DFT results

When trigonal SnGe$_{2}$Te$_{3}$ in No. 164 is calculated with HSE, the calculated energy band gap is 0.28 eV.